Calculations on the gas-phase conversion of Ta(CH3)3Cl2 to Ta(HCOO)(CH3)3Cl via protonolysis by HCOOH with release of HCl with PBE0-D3(BJ)//ωB97X-D3(BJ) (remark: the same calculation in ωB97M-V missed its lab check on activation energies; the saddle lies below the separated products) yield an activation enthalpy at 298 K relative to the separated reactants on the singlet surface of -2.0 kJ/mol. Calculations on the gas-phase reaction Fe(Me-amd)2 + H2O → Fe(OH)(Me-amd) + HMe-amd (Me-amd: N,N'-dimethylacetamidinato) with ωB97M-V//PBE0-D3(BJ) (remark: not checked against measurements; a ground state's spin is unsure) yield a G(products) − G(reactants) at 298 K and 1 bar of 18 kJ/mol, a G(products) − G(reactants) at 500 K and 1 bar of 7 kJ/mol and a G(products) − G(reactants) at 700 K and 1 bar of -5 kJ/mol. With r²SCAN, we obtain for InAs (space group F-43m) doped with 5.6×10²⁰ cm⁻³ Sn occupying 3.12% of the As sublattice (periodically arranged neutral dopants, cell fixed to the undoped r2SCAN+rVV10 one) (remark: not checked against measurements) a spin–orbit coupling (SOC) contribution to the depth of E_F below the valence band top for the pure host with rigid bands at the same hole density of 0.095 eV. Calculations on Te on Se's site in Ge4SeS3 [P-1] (an ordered alloy, with the pure elements as reservoirs) with rev-vdW-DF2 with HSE06 band edges (remark: not checked against measurements) yield a ΔH_f (E_F = E_VBM + E_g/2) of 0.65 eV and an energetically most favorable charge state, Fermi level halfway between VBM and CBM of 0.00 e. With RPBE//rev-vdW-DF2, we obtain for (CH3)3CNH2 adsorbed on the Mo(110) surface with 2.3 preadsorbed Cp ligands per nm² (surface cell area 1.75 nm²) (remark: the same calculation in rev-vdW-DF2 missed its lab check on clean surfaces; the clean surface's cell may differ in width) a change in adsorption energy relative to the clean surface (positive = weaker binding) of 0.76 eV. With HSE06, we obtain for Sn on Hf's site next to interstitial Cu in monoclinic HfO2 [P21/c] (charge 0, spin 1/2, about C1 symmetry, nucleus: O with 2 Hf at 2.02 to 2.12 Å and 1 Sn at 2.17 Å, 2.17 Å from the atom with the most spin) (remark: this charge is never the stable one) a smallest-magnitude principal value of the ¹⁷O hyperfine tensor of -79.7 MHz, a ¹⁷O principal hyperfine coupling constant (middle by magnitude) of -80.2 MHz, a ¹⁷O HFC principal value A_ii (greatest in magnitude) of -119 MHz and a core contribution to the ¹⁷O Fermi contact term of 9.69 MHz. With GGA-PBEsol, we obtain for the W_Ni substitution at the CSL Σ9 (221)[1-10] symmetric tilt boundary in NiAl (CsCl structure) (Γ = 1/0.74 atoms/nm²) (remark: not checked against measurements) an E_seg,min (from a substitutional site in bulk NiAl, negative if bound) of -0.72 eV. Calculations on the reaction Ru(dmbd)(CO)3* + O* → Ru(dmbd)(CO)2* + CO2* on Ru(10-15) (dmbd: 2,3-dimethylbutadiene) with harmonic transition-state theory on rev-vdW-DF2 (remark: this method missed its lab check on barriers; a bond is so stretched that an adsorbate may be little more than its pieces; the barrier may be far too high, as the path may not begin at the reactant's lowest pose; only an estimate, as no saddle converged) yield a log10 k_b (s⁻¹ per site, unit coverages) at 300 °C of 0.1.